LAK on r2SCAN geometries gives an O atom (bonded to 2 In, 1 Ga and 1 Zn; 3.28 Å from the defect) at an O vacancy (charge +2; the missing O was bonded to 2 In, 1 Ga and 1 Zn; nearest metals In at 2.4 Å, In at 2.5 Å, Zn at 2.5 Å, Ga at 2.9 Å and Ga at 3.4 Å) in a-InGaZnO4 cooled at a rate of 3 × 10¹² K/s (remark: such values missed their lab check; a learned potential made the glass) a ¹⁷O C_Q of 4.06 MHz.